First-principles data

When TaSiC₂ (P6₃mc) is calculated with PET-OMAD-S (machine-learned potential), the modulus of rigidity (Hill average) is 92.60 GPa, the isotropic Young's modulus in the Voigt–Reuss–Hill (VRH) scheme is 240.6 GPa, the C11 is 364.7 GPa, the C12 is 102.1 GPa, the C13 is 128.0 GPa and the C33 is 353.5 GPa.
When SnGe2Si6C (Cm) is calculated with PET-MAD-S 1.6 (machine-learned potential), the modulus of rigidity (Hill average) is 57.42 GPa, the isotropic Young's modulus in the Voigt–Reuss–Hill (VRH) scheme is 141.8 GPa, the maximum zone-centre phonon frequency ω_max of the modelled cell is 623.4 cm^-1, the energy relative to the composition-weighted average of Ge₃Si₆C and Sn₃Si₆C in their Cm forms is -35.33 meV/atom, the Hill-averaged Poisson ratio is 0.235 and the empirically predicted hardness HV is 8.670 GPa.
We ran PET-OMat-S (machine-learned potential) on intermetallic Ni₂CuGa₃ (P-3m1) and found that its modulus of rigidity (Hill average) is 30.02 GPa, its isotropic Young's modulus in the Voigt–Reuss–Hill (VRH) scheme is 83.76 GPa, its C11 is 199.4 GPa, its C12 is 111.4 GPa, its C13 is 89.74 GPa and its C33 is 217.9 GPa.
When K₃InCl₆ (potassium indium chloride) (R-3) is calculated with Hartree-Fock, the modulus of rigidity (Hill average) is 6.92 GPa, the isotropic Young's modulus in the Voigt–Reuss–Hill (VRH) scheme is 17.91 GPa, the C11 is 25.95 GPa, the C12 is 11.39 GPa, the C13 is 8.52 GPa and the C33 is 22.85 GPa.
When intermetallic CaScTiPt₂ (I-4m2) is calculated with PET-OMAD-S (machine-learned potential), the modulus of rigidity (Hill average) is 25.72 GPa, the isotropic Young's modulus in the Voigt–Reuss–Hill (VRH) scheme is 71.18 GPa, the C11 is 125.2 GPa, the C12 is 87.09 GPa, the C13 is 87.79 GPa and the C33 is 144.1 GPa.
When Sc₅SbP₄ (Immm) is calculated with MACE-MPA-0 (machine-learned potential), the modulus of rigidity (Hill average) is 57.35 GPa, the isotropic Young's modulus in the Voigt–Reuss–Hill (VRH) scheme is 141.6 GPa, the Hill-averaged Poisson ratio is 0.235, the speed of sound (longitudinal, polycrystalline) is 6.521 km s⁻¹, the transverse elastic wave velocity in the polycrystal is 3.838 km s⁻¹ and the Debye temperature ΘD from the average sound velocity is 466.0 K.
We ran PET-MAD-S 1.6+D3(BJ) (machine-learned potential) on Cu₂In₂S₃Te (C2) and found that its modulus of rigidity (Hill average) is 22.70 GPa, its isotropic Young's modulus in the Voigt–Reuss–Hill (VRH) scheme is 61.08 GPa, its Hill-averaged Poisson ratio is 0.346, its speed of sound (longitudinal, polycrystalline) is 4.266 km s⁻¹, its transverse elastic wave velocity in the polycrystal is 2.072 km s⁻¹ and its Debye temperature ΘD from the average sound velocity is 244.5 K.
We ran PET-OMat-S (machine-learned potential) on VMoGe₄ (vanadium molybdenum germanide) (C2/m) and found that its modulus of rigidity (Hill average) is 112.5 GPa, its isotropic Young's modulus in the Voigt–Reuss–Hill (VRH) scheme is 268.0 GPa, its maximum zone-centre phonon frequency ω_max of the modelled cell is 259.5 cm^-1, its Hill-averaged Poisson ratio is 0.191, its speed of sound (longitudinal, polycrystalline) is 6.068 km s⁻¹ and its transverse elastic wave velocity in the polycrystal is 3.752 km s⁻¹.
We ran DFT (PBEsol) on Ta₂V₄C₃ (tantalum vanadium carbide) (P3m1) and found that its modulus of rigidity (Hill average) is 119.8 GPa, its isotropic Young's modulus in the Voigt–Reuss–Hill (VRH) scheme is 308.6 GPa, its C11 is 471.1 GPa, its C12 is 145.9 GPa, its C13 is 119.7 GPa and its C33 is 472.2 GPa.
We ran PET-MAD-S 1.6 (machine-learned potential) on intermetallic HfMoPt₄ (Pmmm) and found that its modulus of rigidity (Hill average) is 100.5 GPa, its isotropic Young's modulus in the Voigt–Reuss–Hill (VRH) scheme is 261.2 GPa, its Hill-averaged Poisson ratio is 0.299, its speed of sound (longitudinal, polycrystalline) is 4.376 km s⁻¹, its transverse elastic wave velocity in the polycrystal is 2.344 km s⁻¹ and its Debye temperature ΘD from the average sound velocity is 309.6 K.
We ran SevenNet-0 (machine-learned potential) on SrAg₂GaGe (strontium silver gallium germanide) (I4mm) and found that its modulus of rigidity (Hill average) is 15.29 GPa, its isotropic Young's modulus in the Voigt–Reuss–Hill (VRH) scheme is 41.88 GPa, its C11 is 74.47 GPa, its C12 is 30.99 GPa, its C13 is 50.93 GPa and its C33 is 76.98 GPa.
We ran PET-OMAD-S (machine-learned potential) on Al₂B₃N₅ (Imm2) and found that its modulus of rigidity (Hill average) is 190.4 GPa, its isotropic Young's modulus in the Voigt–Reuss–Hill (VRH) scheme is 465.4 GPa, its Hill-averaged Poisson ratio is 0.222, its empirically predicted hardness HV is 28.75 GPa, its speed of sound (longitudinal, polycrystalline) is 12.45 km s⁻¹ and its transverse elastic wave velocity in the polycrystal is 7.445 km s⁻¹.
When Cu2InGaSe3S (P1) is calculated with DFT (PBEsol), the modulus of rigidity (Hill average) is 27.28 GPa, the isotropic Young's modulus in the Voigt–Reuss–Hill (VRH) scheme is 72.42 GPa, the Hill-averaged Poisson ratio is 0.327, the speed of sound (longitudinal, polycrystalline) is 4.393 km s⁻¹, the transverse elastic wave velocity in the polycrystal is 2.225 km s⁻¹ and the Debye temperature ΘD from the average sound velocity is 265.5 K.
When CdHgZn₃Se₅ (cadmium mercury zinc selenide) (Imm2) is calculated with PET-OMAD-S (machine-learned potential), the modulus of rigidity (Hill average) is 21.46 GPa, the isotropic Young's modulus in the Voigt–Reuss–Hill (VRH) scheme is 57.19 GPa, the Hill-averaged Poisson ratio is 0.333, the speed of sound (longitudinal, polycrystalline) is 3.748 km s⁻¹, the transverse elastic wave velocity in the polycrystal is 1.877 km s⁻¹ and the Debye temperature ΘD from the average sound velocity is 215.4 K.
When Ba₂SbCl (R-3m) is calculated with PET-OMAD-S (machine-learned potential), the modulus of rigidity (Hill average) is 12.86 GPa, the isotropic Young's modulus in the Voigt–Reuss–Hill (VRH) scheme is 32.50 GPa, the C11 is 46.40 GPa, the C12 is 21.52 GPa, the C13 is 14.96 GPa and the C33 is 24.74 GPa.
We ran SevenNet-l3i5 (machine-learned potential) on CsRbLi₂Se₂ (cesium rubidium lithium selenide) (P4mm) and found that its modulus of rigidity (Hill average) is 11.78 GPa, its isotropic Young's modulus in the Voigt–Reuss–Hill (VRH) scheme is 29.25 GPa, its C11 is 39.79 GPa, its C12 is 8.37 GPa, its C13 is 12.74 GPa and its C33 is 24.82 GPa.
We ran MACE-MPA-0 (machine-learned potential) on LaYMn₂Co₂P₄ (C222) and found that its modulus of rigidity (Hill average) is 66.98 GPa, its isotropic Young's modulus in the Voigt–Reuss–Hill (VRH) scheme is 167.2 GPa, its Hill-averaged Poisson ratio is 0.248, its speed of sound (longitudinal, polycrystalline) is 5.543 km s⁻¹, its transverse elastic wave velocity in the polycrystal is 3.207 km s⁻¹ and its Debye temperature ΘD from the average sound velocity is 431.9 K.
We ran DFT (PBEsol) on CdSrBiAsO₆ (R3) and found that its modulus of rigidity (Hill average) is 57.50 GPa, its isotropic Young's modulus in the Voigt–Reuss–Hill (VRH) scheme is 151.5 GPa, its C11 is 242.1 GPa, its C12 is 107.6 GPa and its C13 is 87.44 GPa.
We ran PET-MAD-S 1.6 (machine-learned potential) on Mg2KGaS4 (I-42m) and found that its modulus of rigidity (Hill average) is 16.59 GPa, its isotropic Young's modulus in the Voigt–Reuss–Hill (VRH) scheme is 43.98 GPa, its C11 is 99.10 GPa, its C12 is 41.97 GPa, its C13 is 36.52 GPa and its C33 is 33.13 GPa.
When Au₂In₂BiSb (gold indium bismuth antimonide) (P-4m2) is calculated with PET-OMat-S (machine-learned potential), the modulus of rigidity (Hill average) is 7.80 GPa, the isotropic Young's modulus in the Voigt–Reuss–Hill (VRH) scheme is 22.43 GPa, the C11 is 75.31 GPa, the C12 is 62.17 GPa, the C13 is 51.16 GPa and the C33 is 73.04 GPa.
When ScZn₂Si (scandium zinc silicide) (P4/mmm) is calculated with PET-OMat-S (machine-learned potential), the modulus of rigidity (Hill average) is 50.12 GPa, the isotropic Young's modulus in the Voigt–Reuss–Hill (VRH) scheme is 125.3 GPa, the C11 is 145.0 GPa, the C12 is 76.08 GPa, the C13 is 47.79 GPa and the C33 is 127.4 GPa.
We ran DFT (PBEsol) on distrontium silicate (P2₁/m) and found that its modulus of rigidity (Hill average) is 26.18 GPa, its isotropic Young's modulus in the Voigt–Reuss–Hill (VRH) scheme is 69.36 GPa, its Hill-averaged Poisson ratio is 0.325, its speed of sound (longitudinal, polycrystalline) is 4.819 km s⁻¹ and its transverse elastic wave velocity in the polycrystal is 2.454 km s⁻¹.
We ran MACE-MPA-0 (machine-learned potential) on Cd₆Zn₂SSe₇ (P3m1) and found that its modulus of rigidity (Hill average) is 15.21 GPa, its isotropic Young's modulus in the Voigt–Reuss–Hill (VRH) scheme is 40.92 GPa, its C11 is 63.81 GPa, its C12 is 35.66 GPa, its C13 is 28.89 GPa and its C33 is 83.12 GPa.
When K₂CdPbO₄ (potassium cadmium lead oxide) (P2/m) is calculated with SevenNet-l3i5 (machine-learned potential), the modulus of rigidity (Hill average) is 30.69 GPa, the isotropic Young's modulus in the Voigt–Reuss–Hill (VRH) scheme is 79.78 GPa, the Hill-averaged Poisson ratio is 0.300, the speed of sound (longitudinal, polycrystalline) is 4.253 km s⁻¹, the transverse elastic wave velocity in the polycrystal is 2.275 km s⁻¹ and the Debye temperature ΘD from the average sound velocity is 299.2 K.
We ran MACE-MPA-0 (machine-learned potential) on Sc₃Sb₂S (P-3m1) and found that its modulus of rigidity (Hill average) is 40.64 GPa, its isotropic Young's modulus in the Voigt–Reuss–Hill (VRH) scheme is 101.5 GPa, its C11 is 109.3 GPa, its C12 is 33.86 GPa, its C13 is 52.70 GPa and its C33 is 112.7 GPa.
We ran PET-OMAD-S (machine-learned potential) on MgCdSSe (Pmm2) and found that its modulus of rigidity (Hill average) is 14.94 GPa, its isotropic Young's modulus in the Voigt–Reuss–Hill (VRH) scheme is 40.96 GPa, its Hill-averaged Poisson ratio is 0.371, its speed of sound (longitudinal, polycrystalline) is 4.236 km s⁻¹, its transverse elastic wave velocity in the polycrystal is 1.917 km s⁻¹ and its Debye temperature ΘD from the average sound velocity is 219.2 K.
We ran PET-OMAD-S (machine-learned potential) on Al₂In₃N₅ (aluminum indium nitride) (Imm2) and found that its modulus of rigidity (Hill average) is 68.49 GPa, its isotropic Young's modulus in the Voigt–Reuss–Hill (VRH) scheme is 179.1 GPa, its Hill-averaged Poisson ratio is 0.307, its empirically predicted hardness HV is 10.34 GPa, its speed of sound (longitudinal, polycrystalline) is 6.487 km s⁻¹ and its transverse elastic wave velocity in the polycrystal is 3.420 km s⁻¹.
When intermetallic Nb₅W (C2/m) is calculated with PET-MAD-S 1.6 (machine-learned potential), the modulus of rigidity (Hill average) is 22.50 GPa, the isotropic Young's modulus in the Voigt–Reuss–Hill (VRH) scheme is 63.57 GPa, the maximum zone-centre phonon frequency ω_max of the modelled cell is 199.1 cm^-1, the Hill-averaged Poisson ratio is 0.412, the speed of sound (longitudinal, polycrystalline) is 3.874 km s⁻¹ and the transverse elastic wave velocity in the polycrystal is 1.495 km s⁻¹.
We ran PET-MAD-S 1.6 (machine-learned potential) on CsRbCd2P2 (P4mm) and found that its modulus of rigidity (Hill average) is 15.80 GPa, its isotropic Young's modulus in the Voigt–Reuss–Hill (VRH) scheme is 38.92 GPa, its C11 is 58.63 GPa, its C12 is 10.13 GPa, its C13 is 14.51 GPa and its C33 is 30.11 GPa.
We ran PET-OMat-S (machine-learned potential) on HfNbO4 (I41md) and found that its modulus of rigidity (Hill average) is 81.41 GPa, its isotropic Young's modulus in the Voigt–Reuss–Hill (VRH) scheme is 216.1 GPa, its C11 is 417.9 GPa, its C12 is 38.34 GPa, its C13 is 151.9 GPa and its C33 is 360.6 GPa.
When CsScCdF₆ (cesium scandium cadmium fluoride) (P312) is calculated with DFT (PBEsol), the modulus of rigidity (Hill average) is 9.86 GPa, the isotropic Young's modulus in the Voigt–Reuss–Hill (VRH) scheme is 26.39 GPa, the C11 is 57.08 GPa, the C12 is 36.02 GPa and the C13 is 16.56 GPa.
We ran SevenNet-0 (machine-learned potential) on PdNiCuSn (I-4m2) and found that its modulus of rigidity (Hill average) is 23.11 GPa, its isotropic Young's modulus in the Voigt–Reuss–Hill (VRH) scheme is 65.92 GPa, its C11 is 176.9 GPa, its C12 is 142.6 GPa, its C13 is 135.6 GPa and its C33 is 164.6 GPa.